Calculated properties

Compound & Symmetry & Case & Theory & Result \\
\hline
AlNi$_{18}$Fe$_{4}$B$_{6}$(011) surface & Imm2, #44 & - & RPBE & adsorption energy of H by RPBE -0.52 eV; adsorption energy of OH by RPBE -0.22 eV; adsorption energy of H less that of OH by RPBE -0.29 eV \\
Ni3Ge2 & Pnma & (001) surface & RPBE & adsorption energy of H by RPBE -0.53 eV; adsorption energy of S by RPBE -1.05 eV; adsorption energy of H less that of S by RPBE 0.52 eV \\
NiPd2Te4 & C2/m & (001) surface, slab: large & RPBE & adsorption energy of H by RPBE 0.47 eV; adsorption energy of CO by RPBE -0.06 eV; adsorption energy of H less that of CO by RPBE 0.54 eV \\
NiLaGe$_{3}$(100) surface & I4mm, #107 & - & RPBE & adsorption energy of H by RPBE 0.11 eV; adsorption energy of CH3 by RPBE 0.88 eV; adsorption energy of H less that of CH3 by RPBE -0.77 eV \\
Au$_{2}$OsZrHf(110) surface & I4mm, #107 & - & RPBE & adsorption energy of H by RPBE -0.71 eV \\
Mn3Co2As5 & R-3m & (01-18) surface & RPBE & adsorption energy of H by RPBE 0.13 eV; adsorption energy of S by RPBE 0.06 eV; adsorption energy of H less that of S by RPBE 0.06 eV \\
WUC$_{2}$(111) surface & Pnma, #62 & - & RPBE & adsorption energy of H by RPBE -0.54 eV \\
Fe$_{2}$LaP$_{2}$(001) surface & I4/mmm, #139 & - & RPBE & adsorption energy of H by RPBE -0.42 eV; adsorption energy of N by RPBE -0.46 eV; adsorption energy of H less that of N by RPBE 0.04 eV \\